## wurtzite AlN (P6$_{3}$mc), arsenic substitutional on aluminum (AsAl), q = -2, As relaxed off-site, no electron–phonon scattering, defect density 1e20 cm⁻³, isotropic average
r2SCAN + T-matrix and Boltzmann transport results
remark: this method missed its lab check on dopants that give free carriers; the defect's scattering is probably a little low
phonon thermal conductivity at room temperature with defect-induced force-constant changes but no mass difference: 112 W/m-K

## ZnInGaO$_{4}$ (R3m), phosphorus substitutional on oxygen (PO), orientationally averaged, ordered configuration, Ga3Zn1-coordinated O site, defect charge +1, P displaced off-site on relaxation, 1×10²⁰ defects per cm³, scattering by free carriers not included
r2SCAN + T-matrix and Boltzmann transport results
remark: this method missed its lab check on dopants that give free carriers; the real, disordered material conducts heat much less well
κ$_{L}$ (300 K, defect mass perturbation only): 24.6 W/m-K

## β-Si$_{3}$N$_{4}$, interstitial hydrogen (H$_{\mathrm{i}}$), q = +1, defect density 1×10²⁰ cm⁻³, without phonon-carrier scattering, orientational average
r2SCAN + T-matrix and Boltzmann transport results
remark: this method missed its lab check on dopants that give free carriers; the defect's scattering is probably a little low; this method makes the pure crystal's conductivity far too high
phonon thermal conductivity at room temperature including only the defect's force-constant perturbation and not its mass: 177 W/m-K

## diamond (C), interstitial arsenic (As$_{\mathrm{i}}$), charge state +2, 1 unpaired electron, free-carrier scattering neglected
PBEsol (partly with r2SCAN force constants) + T-matrix and Boltzmann transport results
remark: the same calculation in r2SCAN missed its lab check on dopants that give free carriers; leaves out scattering by the defect's spin or reorientation; rough, as it's largely extrapolated to long waves; from a small supercell, whose images affect the defect strongly
κ$_{L}$ at room temperature with 1 × 10²¹ defects/cm³: 113 W/m-K

## bromellite (BeO), magnesium substitutional on beryllium (MgBe), 1E20 defects/cc, defect charge -2, free-carrier scattering off
PBEsol (partly with r2SCAN force constants) + T-matrix and Boltzmann transport results
remark: the same calculation in r2SCAN missed its lab check on dopants that give free carriers; the defect's scattering is probably a little low
lattice thermal conductivity perpendicular to the c axis at room temperature: 91.6 W/m-K
phonon thermal conductivity parallel to the c-axis at room temperature: 109 W/m-K

## wurtzite ZnO, carbon substitutional on oxygen (CO), neutral charge state, spin moment 2 μ$_{B}$, defect density 1×10²⁰ cm⁻³, orientationally averaged
r2SCAN + T-matrix and Boltzmann transport results
remark: this method missed its lab check; leaves out scattering by the defect's spin or reorientation; the change in the bonds probably reaches beyond the atoms calculated
κ$_{L}$ (300 K, defect mass perturbation only): 48.0 W/m-K
phonon thermal conductivity at room temperature with defect-induced force-constant changes but no mass difference: 35.9 W/m-K

## B1 MgO, indium substitutional on magnesium (InMg), 1E20 defects/cc, defect charge +1, free-carrier scattering off
r2SCAN + T-matrix and Boltzmann transport results
remark: this method missed its lab check on dopants that give free carriers
κ$_{L}$ (300 K, defect mass perturbation only): 43.7 W/m-K

## zinc-blende GaAs (F-43m), H on As's site, neutral, H relaxed off the site, like an interstitial beside a vacancy
r2SCAN + T-matrix and Boltzmann transport results
remark: this method missed its lab check; rough, as an atom is too loosely held to be harmonic
phonon thermal conductivity at room temperature and a defect density of 1 × 10¹⁷ cm⁻³: 42.3 W/m-K
lattice thermal conductivity κ$_{L}$ (300 K, 1e18 defects/cm³): 40.0 W/m-K
phonon contribution to the thermal conductivity at room temperature with 1 × 10¹⁹ defects per cm³: 29.3 W/m-K
phonon thermal conductivity at room temperature and a defect density of 1 × 10²⁰ cm⁻³: 12.5 W/m-K
κ$_{L}$ at room temperature with 1 × 10²¹ defects/cm³: 3.70 W/m-K

## sapphire (Al$_{2}$O$_{3}$), tin substitutional on aluminum (SnAl), charge state +1, free-carrier scattering neglected, directionally averaged
r2SCAN + T-matrix and Boltzmann transport results
remark: this method missed its lab check on dopants that give free carriers; the defect's scattering is probably a little low
phonon thermal conductivity at room temperature and a defect density of 1 × 10¹⁷ cm⁻³: 39.5 W/m-K
lattice thermal conductivity κ$_{L}$ (300 K, 1e18 defects/cm³): 39.3 W/m-K
phonon contribution to the thermal conductivity at room temperature with 1 × 10¹⁹ defects per cm³: 37.6 W/m-K
phonon thermal conductivity at room temperature and a defect density of 1 × 10²⁰ cm⁻³: 29.3 W/m-K
κ$_{L}$ at room temperature with 1 × 10²¹ defects/cm³: 14.7 W/m-K

## wurtzite GaN (P63mc), Al on Ga's site, neutral, averaged over directions
r2SCAN + T-matrix and Boltzmann transport results
remark: this method missed its lab check
phonon thermal conductivity at room temperature and a defect density of 1 × 10¹⁷ cm⁻³: 240 W/m-K
lattice thermal conductivity κ$_{L}$ (300 K, 1e18 defects/cm³): 239 W/m-K
phonon contribution to the thermal conductivity at room temperature with 1 × 10¹⁹ defects per cm³: 226 W/m-K
phonon thermal conductivity at room temperature and a defect density of 1 × 10²⁰ cm⁻³: 173 W/m-K
κ$_{L}$ at room temperature with 1 × 10²¹ defects/cm³: 91.4 W/m-K

## diamond-cubic Ge (Fd-3m), substitutional palladium (PdGe), neutral charge state
PBEsol (partly with r2SCAN force constants) + T-matrix and Boltzmann transport results
remark: the same calculation in r2SCAN missed its lab check; the change in the bonds probably reaches beyond the atoms calculated; rough, as its electronic state depends on the k-points; the host's gap nearly or wholly closes in this functional; rough, as an atom is too loosely held to be harmonic; the force constants are rough
phonon thermal conductivity at room temperature and a defect density of 1 × 10¹⁷ cm⁻³: 47.9 W/m-K
lattice thermal conductivity κ$_{L}$ (300 K, 1e18 defects/cm³): 42.0 W/m-K
phonon contribution to the thermal conductivity at room temperature with 1 × 10¹⁹ defects per cm³: 31.3 W/m-K
phonon thermal conductivity at room temperature and a defect density of 1 × 10²⁰ cm⁻³: 14.7 W/m-K
κ$_{L}$ at room temperature with 1 × 10²¹ defects/cm³: 3.80 W/m-K

## 4H-SiC, rhodium substitutional on carbon (RhC), 4H, C(k) site, q = +1, defect concentration 1×10²⁰ cm⁻³, free-carrier scattering neglected, directionally averaged
PBEsol (partly with r2SCAN force constants) + T-matrix and Boltzmann transport results
remark: the same calculation in r2SCAN missed its lab check on dopants that give free carriers; the defect's scattering is probably a little low; from a small supercell, whose images affect the defect strongly
phonon thermal conductivity at room temperature with defect-induced force-constant changes but no mass difference: 198 W/m-K